hydroxylated monoclinic HfO2(001), with 7.6 bridging OH per nm², B atom (bonded to 3 Cl, and to O of the surface) of intact adsorbed BCl3, coverage 0.95 per nm²; r2SCAN+rVV10; shortest B–Cl bond length: 1.86 Å; distance from B to its farthest bonded Cl neighbor: 1.97 Å; adsorbate–surface B–O bond length: 1.41 Å; height above the topmost non-hydrogen atom of the adsorbate-free surface: 1.3 Å